1. LiBi in P4/mmm: DFT (r2SCAN) DOS within ~0.2 eV of E_F 0.303 states/eV per atom, mean magnitude of the group velocity on the Fermi surface 14.35 10⁵ m/s
2. ordered Mg₃Sb₀.₅As₁.₅ in Cm, monoclinic: PET-MAD-S 1.6 (machine-learned potential) Hill shear modulus 23.21 GPa, isotropic Young's modulus in the Voigt–Reuss–Hill (VRH) scheme 59.96 GPa, ω_max(Γ) of the simulation cell 347.8 cm-1, mixing energy relative to Mg₃Sb₂ and Mg₃As₂ in the P-3m1 structure 15.23 meV/atom, VRH Poisson's ratio 0.292, aggregate compressional wave velocity V_P 4.672 km s⁻¹
3. (11-20)-oriented GaAl₃N₃P surface in P3m1, trigonal, 5.0-Å-thick slab: revPBE (remark: doubtful: it includes the strain energy of another functional's geometry) surface energy γ 1.11 J m-2
4. GeSe2, neutral Se-on-Ge antisite in a sheet, 36-atom cell: PBE+D3(BJ) valence band maximum below the vacuum level 4.94 eV
5. TiSiC2 in P63mc: DFT-PBE (remark: doubtful) hole conductivity effective mass (directional harmonic mean) 1.616 m_0
6. HfSnGe₂O₈ in P2/m, monoclinic: MACE-MPA-0 (machine-learned potential) formation energy per atom -2.22 eV/atom
7. (110)-oriented PtInAl surface in F-43m, cubic, 4.4-Å-thick slab: PET-MAD-S 1.6 (machine-learned potential) surface energy γ 1.11 J m-2
8. LaYAg₂W₄O₁₆ in C2, monoclinic: SevenNet-0 (machine-learned potential) Hill shear modulus 21.52 GPa, isotropic Young's modulus in the Voigt–Reuss–Hill (VRH) scheme 58.95 GPa, ω_max(Γ) of the simulation cell 873.6 cm-1, mixing energy relative to LaAgW₂O₈ and YAgW₂O₈ in the C2/m structure 4.201 meV/atom